Calculated properties

formula; space group; system; theory; mean atomic volume [A^3/atom]
FeCoNi2; P4/mmm, tetragonal; -1% biaxial strain parallel to (001); DFT-LDA; 10.1
RuCo5; Cmmm, orthorhombic; -; r2SCAN meta-GGA; 11.5